Simulation summary

Q: What does r²SCAN give for Al2SiN3 in #58?
A: The magnetic moment is 0.00 μ_B/atom.

Q: What does r2SCAN+rVV10 give for MgAg4 in #87?
A: The volume is 17.1 A^3/atom.

Q: What does r2SCAN+U+rVV10 give for Bi2FeO5 in #1?
A: The volume is 13.4 A^3/atom.

Q: What does HSE06 give for Hf3V2O8 in #13?
A: The volume is 11.8 A^3/atom.

Q: What does r²SCAN give for Ba3Cu2Ga in #193 (remark: the magnetic order is undecided)?
A: The largest atomic magnetic moment is 0.02 Bohr magnetons, the magnetization is 0.02 T and the unsigned degree of spin polarisation at EF is 5 %.

Task: estimate the r²SCAN result for TiNb2O6 in #150.
Answer: E_f -2.92 eV/atom

Q: What does r²SCAN give for LaYIrO5 in #4?
A: The computed band gap is 0.00 eV.

Task: estimate the r²SCAN result for B1 hafnium(IV) carbide.
Answer: volume 12.5 A^3/atom

Q: What does r²SCAN give for W4Zn3 in #150?
A: The magnetic moment is 0.00 μ_B/atom.

Task: estimate the PBEsol+DMFT at 600 K with a fixed double counting result for Fe3Ni2Cu3 in #123.
Answer: relative DMFT spectral weight of the magnetic ions at the poorer gap edge (taken as 0 for no gap or a gap set by a wide band) 0.00 % and mean persistent Fe moment (DMFT) 2.18 Bohr magnetons

Q: What does r²SCAN give for Co5Ni2 in #12?
A: The volume is 10.7 A^3/atom.

Task: estimate the r2SCAN+rVV10 result for ScHf3(CN2)3N3 in #4.
Answer: density ρ 5.89 g/cm³ and atomization energy per atom 6.79 eV/atom

Q: What does r²SCAN give for Sr4RuO6(11-20) surface in #167?
A: The γ_surf is 0.89 J m⁻².

Task: estimate the r²SCAN result for FeGe2 in C2/m.
Answer: shear modulus 21 GPa and modulus of elasticity in tension 57 GPa

Q: What does r²SCAN give for AuBO3 in #14 (NSP calculation)?
A: The density ρ is 6.68 g/cm³ and the atomization energy per atom is 4.93 eV/atom.

Task: estimate the r²SCAN result for Zn7Be7Se10S4 in #9.
Answer: shear modulus 44 GPa and modulus of elasticity in tension 110 GPa

Q: What does r²SCAN give for YTi3N5 in C2/m?
A: The E_f is -1.75 eV/atom.

Task: estimate the r²SCAN result for CaVC in P1.
Answer: computed band gap 0.00 eV

Task: estimate the PET-MAD, harmonic, on a structure that the potential relaxed and DFT didn't result for Sr3SnOS4 in #217.
Answer: lowest Γ-point optical phonon frequency from a machine-learned potential (negative if imaginary) 69 1/cm, highest Γ-point phonon frequency without LO-TO splitting (machine-learning potential) 1131 1/cm, MLIP-predicted frequency of the softest cell-doubling mode (negative for an unstable mode) 49 1/cm, largest imaginary phonon frequency from a machine-learning potential (given as negative, 0 if none) 0 1/cm, upper limit of the phonon spectrum predicted by an ML potential 1132 1/cm and mean phonon frequency ⟨ω⟩ (MLIP) 206 1/cm

Task: estimate the r2SCAN+rVV10 result for AcAgS2 in #166.
Answer: volume 33.6 A^3/atom

Q: What does r²SCAN give for Mg3InN3 in #10?
A: The computed minimum direct band gap is 1.34 eV.

Task: estimate the r²SCAN result for Mg5SeS4 in I4/mmm.
Answer: density ρ 3.00 g/cm³, signed distance to the hull of all other phases (positive above) 13 meV atom⁻¹ and atomization energy per atom 3.91 eV/atom

Task: estimate the r²SCAN result for FeOsO4 in #13.
Answer: magnetic moment 0.33 μ_B/atom

Q: What does HSE06 give for As2O3F4 in C2/c?
A: The computed minimum direct band gap is 4.48 eV.